First-principles data

Task: estimate the Boltzmann equation in r²SCAN result for zinc metaborate (ZnB2O4) in I-4 (temperature: 300).
Answer: mean lattice thermal conductivity at 300 K by the Boltzmann equation in r2SCAN 28.51 W/(m K), lattice thermal conductivity in its worst direction at 300 K by the Boltzmann equation in r2SCAN 28.22 W/(m K), ratio of the best direction's lattice thermal conductivity to the worst's at 300 K by the Boltzmann equation in r2SCAN 1.03, mean width of the phonons, as a share of their frequency, at 300 K by the Boltzmann equation in r2SCAN 0.98 % and share of the lattice thermal conductivity that is tunnelling between modes at 300 K by the Boltzmann equation in r2SCAN 0.77 %

Q: What does Boltzmann equation in r²SCAN give for NaZnSnSb in P212121 (temperature: 300)?
A: The mean lattice thermal conductivity at 300 K by the Boltzmann equation in r2SCAN is 1.16 W/(m K), the lattice thermal conductivity in its worst direction at 300 K by the Boltzmann equation in r2SCAN is 0.97 W/(m K), the ratio of the best direction's lattice thermal conductivity to the worst's at 300 K by the Boltzmann equation in r2SCAN is 1.42, the mean width of the phonons, as a share of their frequency, at 300 K by the Boltzmann equation in r2SCAN is 3.00 % and the share of the lattice thermal conductivity that is tunnelling between modes at 300 K by the Boltzmann equation in r2SCAN is 11.42 %.

In experiments on Th3As4 (I-43d), the thermal conductivity is 5.44 W/(m K).
Q: What does Boltzmann equation in r²SCAN give for Th3As4 in I-43d (temperature: 300)?
A: The mean lattice thermal conductivity at 300 K by the Boltzmann equation in r2SCAN is 3.30 W/(m K), the lattice thermal conductivity in its worst direction at 300 K by the Boltzmann equation in r2SCAN is 3.30 W/(m K), the ratio of the best direction's lattice thermal conductivity to the worst's at 300 K by the Boltzmann equation in r2SCAN is 1.00, the mean width of the phonons, as a share of their frequency, at 300 K by the Boltzmann equation in r2SCAN is 0.72 % and the share of the lattice thermal conductivity that is tunnelling between modes at 300 K by the Boltzmann equation in r2SCAN is 3.83 %.

Task: estimate the Boltzmann equation in r²SCAN result for BaSr2Nb4O8Te in P21/m (temperature: 300).
Answer: mean lattice thermal conductivity at 300 K by the Boltzmann equation in r2SCAN 7.99 W/(m K), lattice thermal conductivity in its worst direction at 300 K by the Boltzmann equation in r2SCAN 1.43 W/(m K), ratio of the best direction's lattice thermal conductivity to the worst's at 300 K by the Boltzmann equation in r2SCAN 7.92, mean width of the phonons, as a share of their frequency, at 300 K by the Boltzmann equation in r2SCAN 0.88 % and share of the lattice thermal conductivity that is tunnelling between modes at 300 K by the Boltzmann equation in r2SCAN 3.73 %